DFT results

Task: estimate the MACE-MPA-0+D3(BJ) (machine-learned potential) result for neutral antisite As on the Ga sublattice in GaAlAsSb in R3m (+0.8% biaxial epitaxial strain on (0001) (ordered-phase indexing), 28-atom simulation cell, elemental phases as reference).
Answer: defect formation energy 1.2 eV

Task: estimate the r²SCAN result for a neutral Nb monovacancy in niobium monoxide in Pm3̄m (24-atom supercell, Nb-rich conditions).
Answer: defect formation energy 1.9 eV

Task: estimate the PBEsol result for neutral antisite As on the Zn sublattice in NaZnAs in P4/nmm (in-plane strain: +2.25% biaxial, plane: (001), cell size: 24 atoms, μi = μi(pure element)).
Answer: defect formation energy 1.8 eV

Q: What does PBEsol give for a neutral P monovacancy in ZnSnAsP in Cc (supercell size: 32 atoms, reference: pure elements)?
A: The defect formation energy is 1.6 eV.

Q: What does PBE give for a neutral Mg interstitial in Na2MgSiO4 in Pc (32-atom cell, from the pure elements)?
A: The defect formation energy is 3.8 eV.

Q: What does r²SCAN give for neutral antisite Cu on the Al sublattice in Cu₂AlGaS₄ in I4̄ (supercell size: 32 atoms, reference: pure elements)?
A: The defect formation energy is 2.6 eV.

Q: What does PBE give for a neutral H interstitial defect in In₆P₅As in C222 (supercell size: 24 atoms, reference: pure elements)?
A: The defect formation energy is 1.5 eV.

Task: estimate the SevenNet-0 (machine-learned potential) result for a neutral O monovacancy (site 7 of 8) in ZrTi₃O₈ in Cm (supercell size: 36 atoms, reference: pure elements).
Answer: defect formation energy 4.6 eV

Q: What does PBE+D3(BJ) give for neutral antisite Hf on the Zr sublattice in HfZrSe₂Te₂ in P2/m (supercell size: 24 atoms, reference: pure elements)?
A: The defect formation energy is 0.1 eV.

Task: estimate the PBE result for neutral antisite P on the Ga sublattice (site 2 of 2) in Ga₃AlP₄ in P4̄m2 (supercell size: 32 atoms, reference: pure elements).
Answer: defect formation energy 2.6 eV

Q: What does PBEsol give for a neutral O interstitial defect in wurtzite tin carbide (36-atom supercell, Sn-rich conditions)?
A: The defect formation energy is 0.1 eV.

Q: What does PBE give for a neutral Se-on-Te antisite in Zn2SeTe in Cm (under -1.5% of biaxial strain in the (11-20) plane, 32-atom cell, from the pure elements) (remark: doubtful: it includes the strain energy of another functional's geometry)?
A: The defect formation energy is -0.9 eV.

Task: estimate the PBEsol result for a neutral Te-on-Nb antisite in NbWTe4 in P-6m2 (24-atom cell, from the pure elements) (remark: doubtful: it includes the strain energy of another functional's geometry).
Answer: defect formation energy 2.7 eV

Q: What does PBEsol give for a neutral Mn monovacancy in MnTi₂SnO₆ in R3 (supercell size: 40 atoms, reference: pure elements) (remark: doubtful)?
A: The defect formation energy is 0.7 eV.

Task: estimate the SCAN result for neutral antisite vanadium on the Mn sublattice in B2 VMn (32-atom supercell, Mn-rich conditions) (remark: doubtful: it includes the strain energy of another functional's geometry).
Answer: defect formation energy 1.2 eV

Task: estimate the SCAN result for a neutral F interstitial defect in Mo₂Se₃Te in P3m1 (supercell size: 24 atoms, reference: pure elements) (remark: doubtful: it includes the strain energy of another functional's geometry).
Answer: defect formation energy -0.3 eV

Q: What does PBEsol give for a neutral Ti monovacancy in gamma-TiCu in P4/nmm (32-atom supercell, Ti-rich conditions) (remark: doubtful: it includes the strain energy of another functional's geometry)?
A: The defect formation energy is 3.5 eV.

Task: estimate the LDA result for a neutral Pb monovacancy in rock-salt lead selenide in Fm3̄m (32-atom supercell, Pb-rich conditions).
Answer: defect formation energy 2.3 eV

Q: What does SevenNet-0 (machine-learned potential) give for a neutral F vacancy (3-fold site) in Na2CuF4 in P21/c (28-atom cell, from the pure elements)?
A: The defect formation energy is 2.9 eV.

Q: What does r²SCAN give for a neutral Y monovacancy (site 2 of 2) in Y₂TaNbO₈ in C2 (supercell size: 24 atoms, reference: pure elements)?
A: The defect formation energy is 15.9 eV.

Task: estimate the r²SCAN result for a neutral Al monovacancy (site 1 of 2) in defect chalcopyrite zinc aluminum selenide (supercell size: 35 atoms, reference: pure elements).
Answer: defect formation energy 4.4 eV

Task: estimate the PBE result for a neutral Tl monovacancy in Ti₃TlC in Pm3̄m (supercell size: 35 atoms, reference: pure elements) (remark: doubtful: it includes the strain energy of another functional's geometry).
Answer: defect formation energy 3.0 eV

Task: estimate the r²SCAN result for a neutral Ni monovacancy in L12 Pt₃Ni (32-atom supercell, Pt-rich conditions) (remark: doubtful: it includes the strain energy of another functional's geometry).
Answer: defect formation energy 0.6 eV

Task: estimate the PBEsol result for neutral antisite Ag on the S sublattice (6-fold site) in silver chromium disulfide in R3m (supercell size: 28 atoms, reference: pure elements).
Answer: defect formation energy 2.7 eV